DFT results

Au4Zn3 (space group I4/mmm) by HSE06 → V/N 16 Å3/atom
Al2La6O (space group Fm-3m, #225) by HSE06 → Poisson's ratio (Voigt–Reuss–Hill average) 0.247, longitudinal sound speed in the polycrystalline material 3.773 km/s, S-wave velocity of the polycrystalline material 2.188 km/s, Debye temperature from elastic constants 234.8 K
RbGeP (space group R3m, #160) by r2SCAN → orientationally averaged effective hole mass (harmonic average) 0.331 m_0
Pt2WV (space group Cmmm, #65) by HSE06 → frequency of the lowest Γ-point optical mode (negative values denote imaginary frequencies) 70.48 1/cm
AgBSnO4 (space group I-4, #82) by r2SCAN → D_calc 5.356 g/cc, average nearest-neighbor distance ⟨dNN⟩ 1.668 Å, unit-cell edge length a 5.103 Å, unit cell dimension c 7.177 Å, average Sn-site bond length (4 nearest neighbors) 1.958 Å
Ba2IrCu (space group R3m), at 2 GPa by LDA → V/N 30 Å3/atom
CaMgAu2In2 (space group P-3m1), on the lattice of SrMgAu2In2 by OFR2 → DOS near EF (about ±0.2 eV) 0.371 states/eV per atom
Sb2O2S (space group Pnnm, #58) by OFR2 → orientationally averaged effective hole mass (harmonic average) 0.589 m_0